low quartz (silicon dioxide), B<sub>Si</sub>-H<sub>i</sub>, charge +1, spin 1/2, about C1 symmetry, nucleus: B with 4 O at 1.37 to 1.60 Å, part of the defect, 1.48 Å from the atom with the most spin by DD-PBE0 on HSE06 geometries (remark: HSE06, which gave the structure, may spread the hole too far) -> isotropic ¹¹B hyperfine coupling a -25.3 MHz, axial ¹¹B hyperfine coupling b (A∥ = a + 2b) -2.66 MHz, quadrupole coupling eQVzz/h of ¹¹B -1.78 MHz, net spin on the atom (in its Voronoi cell) -0.022 electrons
zinc-blende boron nitride, Vac<sub>N</sub> defect, charge +2, spin 1/2, about Td symmetry, nucleus: B with 4 N at 1.54 to 1.61 Å, 2.39 Å from the atom with the most spin, mean of 12 alike by r2SCAN on HSE06 geometries (remark: in a test radical the isotropic part was over 25% off the all-electron value) -> isotropic ¹¹B hyperfine coupling a 4.21 MHz, axial ¹¹B hyperfine coupling b (A∥ = a + 2b) 0.76 MHz